crystal, space group, case, method, result
YZrNO2, I212121, at 8 GPa, HSE06, longest center-to-vertex distance in the N coordination polyhedron 2.296 Å; relative volume change -3.933 %
Cd2TiO4, #95, -, r2SCAN, mass density 6.077 g cm⁻³; mean distance to the closest neighbouring atom 2.034 Å; lattice parameter along the a axis 6.482 Å; cell length c 8.757 Å; mean radius of the first coordination shell around the cadmium site 2.271 Å
C2H8IN, #12, -, optB88-vdW, cell volume per atom 11 Å^3/atom
Pd3Si4, #12, under biaxial strain of +2% in the (100) plane, PBEsol, cell volume per atom 16 Å^3/atom
Ti4WC2N3, #160, -, PBEsol, ΔHf -1.2 eV per atom
BaMgPH, #129, -, SevenNet-0 (machine-learned potential), lowest q = 0 optical phonon frequency ν_opt (minus sign if imaginary) 52.36 cm^-1
Co2Pt2Ni3Al7, #123, under biaxial strain of -2% in the (001) plane, PBEsol, lattice parameter along the a axis 2.794 Å; cell length c 21.89 Å; mass density 8.480 g cm⁻³; mean distance to the closest neighbouring atom 2.490 Å; shortest Co–X distance (X in the first shell) 2.443 Å; longest center-to-vertex distance in the Co coordination polyhedron 2.461 Å
Co7Ag, #187, +2.4% [11-20] uniaxial strain, MACE-MPA-0 (machine-learned potential), cell volume per atom 12 Å^3/atom
vanadium(IV) telluride, #160, under 0.5 GPa, optPBE-vdW, magnetic moment per atom 0.3 μB per atom
SnB2TiO6, #148, -, r²SCAN0, calculated energy band gap 4.1 eV
BaCaPb4, #62, "biaxially strained by +4.5% in the (010) plane, cell otherwise fixed", r2SCAN, density of states within about 0.4 eV of the Fermi energy 0.504 states/eV per atom; strain energy 28.33 meV atom⁻¹; mean biaxial stress (tension positive) 2.533 GPa
Y4Ir7Pb6, #229, -, PET-MAD-S 1.6 (machine-learned potential), cell volume per atom 21 Å^3/atom